formula & case & theory & remark & result \\
\hline
dried amorphous SiO2, with strained, exposed Si and 1.4 free OH per nm² & Si atom (bonded to O and 3 C) of intact adsorbed SiMe3(OMe), coverage 0.69 per nm² & HSE06 ΔSCF on r2SCAN+rVV10 geometries & not checked against measurements; one small patch, and a learned potential made the glass; the surface is metastable, as it has a lower form & core-level Si 2p3/2 binding-energy shift (relative to Si bonded to O and 3 C in gaseous SiMe3(OMe)) 1.54 eV \\
bare amorphous InGaZnO4 & Si atom (in C6H18N3Si; bonded to 3 N, and to O of the surface) of reacted SiH(NMe2)3 (split into C6H18N3Si (on O and Zn) and H (on Ga)), coverage 0.86 per nm² & HSE06 ΔSCF on r2SCAN+rVV10 geometries & not checked against measurements; one small patch, and a learned potential made the glass; other products may be lower & core-level Si 2p3/2 binding-energy shift (relative to Si bonded to H and 3 N in gaseous SiH(NMe2)3) 1.37 eV \\
Si(100)-(2×1):H with H–Si–Si–H dimers & Si atom (in Cl2Si; bonded to 2 Cl, and to 2 Si of the surface) of reacted SiCl2 (inserted into a surface Si-Si bond), surface coverage 0.85 nm⁻² & r2SCAN ΔSCF on r2SCAN+rVV10 geometries & not checked against measurements; other products may be lower & Si 2p3/2 binding energy shift relative to Si bonded to 2 Cl in gas-phase SiCl2 -3.51 eV; initial-state contribution to the silicon 2p3/2 chemical shift from silicon with 2 bonded chlorine neighbours in SiCl2 vapour -0.56 eV; screening contribution to the Si 2p3/2 binding energy shift with respect to Si bound to 2 Cl atoms in gaseous SiCl2 -2.95 eV \\
bare RuAl (110) substrate & Si atom (in H4NSi3; bonded to 2 H and N, and to Ru of the surface) of reacted trisilylamine (split into H4NSi3 (on Al and Ru) and 5 × H (on Ru)), surface coverage 1.00 nm⁻² & r2SCAN ΔSCF on r2SCAN+rVV10 geometries & not checked against measurements; other products may be lower & Si 2p3/2 CLS (reference: Si bonded to 3 H and N in SiH3(NSi2H6) gas, WF of the adsorbate-free surface added) -3.09 eV; initial-state part of the Si 2p3/2 shift (relative to Si bonded to 3 H and N in gaseous SiH3(NSi2H6), after adding the adsorbate-free surface's work function) -0.18 eV; final-state (screening) part of the Si 2p3/2 shift (relative to Si bonded to 3 H and N in gaseous SiH3(NSi2H6), after adding the adsorbate-free surface's work function) -2.91 eV \\